Ni2ZrAl (P63/mmc) by DFT (r2SCAN) => magnetization M 0.0 Bohr magnetons per atom
monoclinic Cu3PO4 (C2/c, monoclinic) by DFT (r2SCAN) => magnetization M 0.0 Bohr magnetons per atom
orthorhombic NbAg3S4 (Pmn21, orthorhombic) by DFT (r2SCAN) => magnetization M 0.0 Bohr magnetons per atom
UScSi (P4/nmm) by DFT (r2SCAN) (remark: the magnetic order is undecided) => magnetization M 0.0 Bohr magnetons per atom
calcite-type ZnCO3 by DFT (r2SCAN) => magnetization M 0.0 Bohr magnetons per atom
fluorite-type BaBr2 (Fm-3m) by DFT (r2SCAN) => magnetization M 0.0 Bohr magnetons per atom
PrMg2 (I4/mmm) by DFT (r2SCAN) (remark: 4f moments left out) => magnetization M 0.0 Bohr magnetons per atom
La2PdAg (Amm2) by DFT (PBEsol) => magnetization M 0.0 Bohr magnetons per atom
tetragonal Th3N2S2F2 (I4mm, tetragonal) by vdW-DF3-opt2 => magnetization M 0.0 Bohr magnetons per atom
ThNi2Sb2 (P4/nmm) by DFT (r2SCAN) => magnetization M 0.0 Bohr magnetons per atom
cubic MgLi2Cl4 (Fd-3m, cubic) by DFT (r2SCAN) => magnetization M 0.0 Bohr magnetons per atom
hexagonal Y2B2Cl (P-6m2, hexagonal) by DFT (r2SCAN) => magnetization M 0.0 Bohr magnetons per atom
KPt2Ge2 (I4/mmm) by DFT (PBE) => magnetization M 0.0 Bohr magnetons per atom
rhombohedral TiCl2 (R-3m, rhombohedral) by HSE06+D3 => magnetization M 0.0 Bohr magnetons per atom
rocksalt LaTe (Fm-3m, cubic) by r²SCAN+rVV10 => magnetization M 0.0 Bohr magnetons per atom
NbNi4Ir (F-43m) by DFT (PBE) => magnetization M 0.2 Bohr magnetons per atom
tetragonal InOCl (P4/nmm, tetragonal) by DFT (r2SCAN) => magnetization M 0.0 Bohr magnetons per atom
Pt3P2 (P6/mmm) by DFT (r2SCAN) => magnetization M 0.0 Bohr magnetons per atom
BaAuGe (P63/mmc) by DFT (PBE) => magnetization M 0.0 Bohr magnetons per atom
TlBaOBr (Pmmn) by rev-vdW-DF2 => magnetization M 0.0 Bohr magnetons per atom
tetragonal Cd2GeS4 (I-42m, tetragonal) by HSE06+D3 => magnetization M 0.0 Bohr magnetons per atom
Hf2ON2 (Iba2) by DFT (r2SCAN) => magnetization M 0.0 Bohr magnetons per atom
hexagonal FeZrAs (P-62m, hexagonal) by DFT (r2SCAN) => magnetization M 0.0 Bohr magnetons per atom
Th2UAl4 (Immm) by DFT (r2SCAN) => magnetization M 0.2 Bohr magnetons per atom